Calculated properties

Cd7SSe2Te4 (Cm)
functional: DFT-PBE
formation energy from the elements: -0.52 eV per atom

LaH2F (P6/mmm)
functional: DFT-r2SCAN
formation energy from the elements: -1.80 eV per atom